Simulation summary

orthorhombic yttrium germanide (Y2Ge5) (No. 59) by r²SCAN -> shortest Ge–Ge bond length 2.47 angstrom, minimum yttrium–germanium bond distance d_min 2.96 angstrom
La2MgCoAl (P4/mmm) by r²SCAN -> minimum cobalt–aluminum bond distance d_min 2.36 angstrom, minimum lanthanum–cobalt bond distance d_min 2.65 angstrom, minimum lanthanum–magnesium bond distance d_min 3.55 angstrom
La3YSb2 (Ibam) by r2SCAN+rVV10 -> shortest La–La bond length 3.24 angstrom, shortest Y–Y bond length 3.24 angstrom, minimum yttrium–antimony bond distance d_min 3.31 angstrom, minimum lanthanum–antimony bond distance d_min 3.34 angstrom
tetragonal NiCu5Zn2 intermetallic (No. 123) by r²SCAN -> minimum copper–zinc bond distance d_min 2.54 angstrom, minimum nickel–copper bond distance d_min 2.54 angstrom
rhombohedral Y8C3NS4 (No. 166) by r²SCAN -> minimum yttrium–carbon bond distance d_min 2.51 angstrom, minimum yttrium–nitrogen bond distance d_min 2.52 angstrom, minimum yttrium–sulfur bond distance d_min 2.79 angstrom
NaCuMnSe3 (P21/m) by r²SCAN -> minimum copper–selenium bond distance d_min 2.41 angstrom, minimum manganese–selenium bond distance d_min 2.53 angstrom, minimum sodium–selenium bond distance d_min 3.06 angstrom
La3Ag (Imm2) by r²SCAN -> minimum lanthanum–silver bond distance d_min 3.19 angstrom
triclinic C36H30Br2MnO2P2 (No. 1) by r2SCAN+rVV10 -> minimum hydrogen–carbon bond distance d_min 1.08 angstrom, shortest C–C bond length 1.38 angstrom, minimum phosphorus–oxygen bond distance d_min 1.51 angstrom, minimum manganese–oxygen bond distance d_min 2.02 angstrom, minimum manganese–bromine bond distance d_min 2.46 angstrom
triclinic C14H14CoN2O4 (No. 2) by r2SCAN+rVV10 -> minimum hydrogen–carbon bond distance d_min 1.08 angstrom, minimum carbon–oxygen bond distance d_min 1.26 angstrom, minimum nitrogen–carbon bond distance d_min 1.34 angstrom, shortest C–C bond length 1.38 angstrom, minimum cobalt–oxygen bond distance d_min 2.00 angstrom
orthorhombic sodium manganese oxide (Na4Mn2O5) (No. 70) by r2SCAN+U -> minimum manganese–oxygen bond distance d_min 1.94 angstrom, minimum sodium–oxygen bond distance d_min 2.26 angstrom
rhombohedral potassium mercury iodide (K3HgI3) (No. 148) by r2SCAN+rVV10 -> minimum potassium–iodine bond distance d_min 3.45 angstrom, minimum potassium–mercury bond distance d_min 3.79 angstrom
C5H11NNiO7S (P21) by r2SCAN+rVV10 -> minimum hydrogen–oxygen bond distance d_min 0.97 angstrom, minimum nitrogen–hydrogen bond distance d_min 1.02 angstrom, minimum hydrogen–carbon bond distance d_min 1.09 angstrom, minimum carbon–oxygen bond distance d_min 1.25 angstrom, minimum carbon–sulfur bond distance d_min 1.81 angstrom, minimum nickel–oxygen bond distance d_min 2.02 angstrom